Calculated properties

MoOBr4* dissociation to MoBr4* and O* on the Mo/N termination of β-Mo2N(001) was studied in harmonic transition-state theory on rev-vdW-DF2 (remark: this method missed its lab check on barriers; the path may rise further; a much lower path may exist; only an estimate, as no saddle converged; further bonds break past the saddle), where its log10 of the forward rate coefficient in s⁻¹ at 200 °C equals -3.6, its log10 of the forward rate coefficient in s⁻¹ at 300 °C equals -0.7, its log10 of the forward rate coefficient in s⁻¹ at 400 °C equals 1.3, its lg(k_rev/s⁻¹) at 300 °C, site-normalised, unit coverages equals -3.6 and its log10 of the reactive uptake coefficient per gas-surface collision at T = 300 °C equals 0.0. Within ωB97X-D3(BJ), gaseous Y(OMe)2⁺ (singlet, cation of: dimethoxoyttrium) is found to have a distance from central Y to ligand O of 1.941 Å and an O-Y-O bond angle of 116 °. Within PBE0-D3(BJ)/SMD//B3LYP-D4, the cleavage of the Si–N bond of the silicon nitride cluster model SiF3-NH2 by H3PO4 in aqueous solution (with 3 extra explicit water molecules and 1 M etchant, via an associative route) (remark: this method missed its lab check; the change with temperature is unreliable; another path, with a much lower barrier, may be taken instead; ωB97M-V's Si-N barriers are far below those from measured etch rates) is found to have a base-10 logarithm of the per-bond Eyring rate in s⁻¹ at 80 °C and an etchant concentration of 1 mol L⁻¹ of 2.9 and a base-10 logarithm of the per-bond Eyring rate in s⁻¹ at 160 °C and an etchant concentration of 1 mol L⁻¹ of 4.8. Within DD-RSH-CAM, N_i in In4AsP3 (space group P-43m, no. 215) (ordered phase of the alloy) (remark: a lower state may be missing; this method missed its lab check) is found to have a (+1/0) charge transition level above the VBM of 0.41 eV and a (+1/0) charge transition level below the CBM of 0.77 eV.